Computed values

formula  symmetry  system  theory  result
ordered Hf0.25Zr0.75O2  Amm2, orthorhombic  N substitutional on O (site 2 of 6), with 12.5% nitrogen  GGA-PBEsol  cell parameter a 3.415 Å; cell parameter along the b axis 7.717 Å; c-axis lattice parameter 10.29 Å; average nearest-neighbor distance at the 10-coordinate dopant site 2.540 Å; relative variation of the volume per atom 2.541 %
MnP-type WP  Pnma  (100) surface, 5.7 Å film  vdW-DF-C09  density of states within about 0.2 eV of the Fermi energy 0.538 states/eV per atom
Hf5Si3  P63/mcm, hexagonal  -  r²SCAN  density of states within about 0.4 eV of the Fermi energy 0.454 states/eV per atom
iron pyrite (FeS2)  -  -  HSE  computed energy band gap 1.73 eV